## 4H-CSi in P6_3mc, hexagonal, interstitial Fe (Fe_i), 4H polytype, charge -1, spin 1/2, about C1 symmetry, nucleus: C with 4 Si at 1.78 to 1.94 Å and 1 Fe at 2.02 Å, 2.02 Å from the atom with the most spin
HSE06 results
A_iso(¹³C): -8.75 MHz
axial component b of the carbon-13 hyperfine tensor (A∥ = a + 2b): 1.85 MHz
Voronoi atomic spin population ρ: -0.010 electrons
integrated s spin density inside the atomic PAW sphere: -0.001 electrons
PAW-sphere p spin population of the atom: -0.003 electrons